beta-trisilicon tetranitride (space group P63/m), silicon–magnesium defect pair (Si_N–Mg_Si), N site in a shell of 3 Si, mean radius 1.73 Å, charge states +1 and 0 with net moments of 0 μB and 1 μB respectively by r²SCAN (remark: this method missed its lab check) → (+/0) donor level above the valence band 2.40 eV, donor ionization energy (+/0) 2.59 eV
hexagonal lanthanum(III) oxide, nitrogen substitutional on oxygen (N_O), net magnetization 2 μB (q = +3), 1 μB (q = +2) by HSE06 (remark: one charge is never the lowest (negative U)) → (3+/2+) triple donor level above the valence band 1.60 eV, (3+/2+) triple donor level below the conduction band 3.64 eV
Se on S's site in free-standing monolayer GeS (puckered) by HSE06 (remark: the defect holds the carrier little better than the perfect sheet does; one charge is never the lowest in HSE06 (negative U); an unsure charge correction; such values missed their lab check) → (-/2-) double acceptor level above the valence band 2.74 eV, (-/2-) double acceptor level below the conduction band -0.28 eV, ε(-1/-2) vs. vacuum -2.85 eV
elemental silicon, sulfur–arsenic defect pair (S_Si–As_Si), most stable configuration of each charge state by r²SCAN → (+/0) donor level above the valence band 0.70 eV, dε(+1/0)/dP, referenced to the VBM -9 meV/GPa, linear pressure coefficient of E_CBM − ε(+1/0) -9 meV/GPa
Bi3SbTe6 (space group R-3m), interstitial F, an ordered alloy by HSE06 (remark: a lower state may be missing; spin-orbit coupling matters here, and is left out; this method missed its lab check) → (+/-) transition level above the valence band 0.15 eV, (+/-) transition level below the conduction band 0.57 eV
GeAsSe (space group Pnna), interstitial B by r2SCAN+rVV10 with HSE06 band edges (remark: a lower state may be missing; the guest may have taken a host atom's site; a charge may not be stable) → (+/0) donor level above the valence band 1.19 eV, donor ionization energy (+/0) 1.08 eV
theta-aluminium oxide, hafnium–fluorine defect pair (Hf_Al–F_O), most stable configuration of each charge state by DD-r2SCAN (remark: not checked against measurements) → acceptor ionization energy (0/-) 6.53 eV, dε(0/-1)/dP, referenced to the VBM 12 meV/GPa, linear pressure coefficient of E_CBM − ε(0/-1) 33 meV/GPa
antimonselite (antimony(III) selenide), chlorine substitutional on selenium (Cl_Se), Wyckoff 4c, CN = 3 (Sb), d_avg = 2.76 Å by HSE06 (remark: a lower state may be missing; this method missed its lab check) → (+/-) transition level above the valence band 1.26 eV, (+/-) transition level below the conduction band 0.18 eV
HfO2 (space group Pca21), La on Hf's site by DD-RSH-CAM (remark: less sure for a partly filled d or f shell; a charge may not be stable; the carriers may be the host's own; this method missed its lab check) → (+/0) donor level above the valence band 1.30 eV
alpha-quartz SiO2 (space group P3221), Zr on Si's site next to interstitial O, net spin 1 μB at charge -1 and 0 μB at charge -2, in a metastable form at charge -2 by DD-r2SCAN → (-/2-) double acceptor level above the valence band 6.13 eV, (-/2-) double acceptor level below the conduction band 4.45 eV
amorphous Si3N4 with one added Pt atom, ground-state site in each structural model, averaged over models by r²SCAN (remark: not checked against measurements; a learned potential made the glass; the guest binds to a flaw of the glass in some cells) → (2+/0) transition level above the valence band 0.62 eV
hafnium zirconate (space group Pc), carbon substitutional on oxygen (C_O), O site, 1 Hf + 2 Zr neighbours at a mean 2.11 Å, net moment 0 μB at charge 0 and 1 μB at charge -1, metastable form at charge -1 by DD-r2SCAN (remark: one charge is never the lowest (negative U)) → acceptor ionization energy (0/-) 3.34 eV, (0/-) acceptor level below the conduction band 2.99 eV
4H-carborundum (space group P63mc), fluorine–chlorine defect pair (F_i–Cl_C), k configuration on the C sublattice, M(q = +2) = 0 μ_B, M(q = +1) = 1 μ_B by HSE06 → (2+/+) double donor level above the valence band 2.27 eV, (2+/+) double donor level below the conduction band 0.87 eV
germanium, oxygen–vacancy defect pair (O_i–v_Ge), net magnetization 0 μB (q = 0), 1 μB (q = -1) by HISS (remark: this method missed its lab check) → acceptor ionization energy (0/-) 0.44 eV, (0/-) acceptor level below the conduction band 0.63 eV
Zn<sub>4</sub>SeS<sub>3</sub> (space group #215), potassium replacing zinc, ordered alloy by r2SCAN with HSE06 band edges + a polaron self-interaction correction (remark: the host's gap may be too narrow; this method missed its lab check) → acceptor ionization energy (0/-) 0.79 eV, (0/-) acceptor level below the conduction band 2.25 eV
cubic strontium titanium oxide, arsenic substitutional on oxygen (As_O) by r2SCAN with HSE06 band edges (remark: an unsure finite-size correction; a charge may not be stable; the host's gap is unsure; this method missed its lab check) → (7+/6+) transition level above the valence band 0.66 eV, (7+/6+) transition level below the conduction band 2.67 eV
CuAu-ordered GaAlAs2, iron interstitial (Fe_i), ordered alloy by r2SCAN with HSE06 band edges (remark: a lower state may be missing; less sure for a partly filled d or f shell) → (+/0) donor level above the valence band 1.16 eV, donor ionization energy (+/0) 0.69 eV
Si-rich a-SiN:H (13% H) containing one added Ga atom, ground-state site in each structural model, averaged over models by r2SCAN+rVV10 on r2SCAN geometries (remark: not checked against measurements; the glass is a bond-switching model; charge or spin leaves the guest in some cells; a charge between them is left out, as it didn't stay on the guest; inside a band) → (3+/+) transition level above the valence band -0.57 eV
an extra Sb atom in amorphous sp²-bonded BN, mean over cells' lowest sites by PBEsol on r2SCAN geometries (remark: not checked against measurements; the glass is a bond-switching model; the guest binds to a flaw of the glass in some cells) → (2+/+) double donor level above the valence band 0.03 eV, (+/0) donor level above the valence band 0.57 eV
rhombohedral yttrium oxide fluoride, vanadium substitutional on yttrium by HSE06 (remark: less sure for a partly filled d or f shell; the carriers may be the host's own; a charge may not be stable; the host's gap may be too narrow; this method missed its lab check) → (-/2-) double acceptor level above the valence band 6.02 eV, (-/2-) double acceptor level below the conduction band 0.62 eV
InGaZnO4 (space group P2/m), Sn on Ga's site next to a vacancy of In, with its cations ordered, on the In site with 6 O neighbours at a mean 2.19 Å, net spin 2 μB at charge +2 and 1 μB at charge +1 by DD-r2SCAN (remark: the same atoms are lower as another defect) → (2+/+) double donor level above the valence band 1.29 eV, (2+/+) double donor level below the conduction band 2.79 eV
Y on Mo's site beside a vacancy of Se in free-standing monolayer 2H-MoSe2 by rev-vdW-DF2 (remark: such values missed their lab check) → (+/0) donor level above the valence band -0.10 eV, donor ionization energy (+/0) 1.59 eV, ε(+1/0) vs. vacuum -5.63 eV, acceptor ionization energy (0/-) 0.64 eV, (0/-) acceptor level below the conduction band 0.85 eV, ε(0/-1) vs. vacuum -4.89 eV
aluminium nitride, zinc–titanium defect pair (Zn_Al–Ti_Al), most stable configuration of each charge state by r²SCAN (remark: its two charges lie on unlike sites or axes; not checked against measurements) → acceptor ionization energy (0/-) 3.76 eV, dε(0/-1)/dP, referenced to the VBM 13 meV/GPa, linear pressure coefficient of E_CBM − ε(0/-1) 29 meV/GPa
Al4 As1 Sb3 (space group P-43m), niobium substitutional on aluminum (Nb_Al), ordered alloy by HSE06 (remark: spin-orbit coupling matters here, and is left out; less sure for a partly filled d or f shell) → (+/0) donor level above the valence band 0.17 eV, donor ionization energy (+/0) 1.25 eV